When Ga6Se5S (space group P3m1) is calculated with r2SCAN+D3(BJ), the elastic stiffness coefficient c13 is 23.05 GPa, the elastic stiffness coefficient c33 is 18.75 GPa, the elastic stiffness coefficient c44 is 10.75 GPa and the Poisson's ratio (Voigt–Reuss–Hill average) is 0.273. When Mn2FeAl3 (space group P4/mmm) (+1% biaxial strain in the (001) plane) is calculated with DFT (PBEsol), the lattice constant a is 2.872 Å, the c-axis lattice parameter is 8.917 Å, the mass density is 5.567 g/cm3, the mean NN distance is 2.494 Å, the shortest Al nearest-neighbour distance is 2.444 Å and the maximum first-shell Al–neighbour separation r_max is 3.100 Å. Experiment gives SiO2 (quartz, P3121) a band gap of 9.0 eV (approximate). When silicon(IV) oxide (SiO2) (space group P1) is calculated with LC-ωPBE, the computed E_gap is 13.23 eV. We ran DFT-LDA on BaSrNi2Sn2 (space group Cm) (+1.5% biaxial strain in the (001) plane, other dimensions held) and found that its DOS within ~0.2 eV of EF is 0.625 states/eV per atom.